SiP3OF2 in P1 | r2SCAN+rVV10 | net magnetic moment μ: 0.00 μB/atom
monoclinic LiScP₂O₇ in #4 | DFT-r2SCAN | net magnetic moment μ: 0.00 μB/atom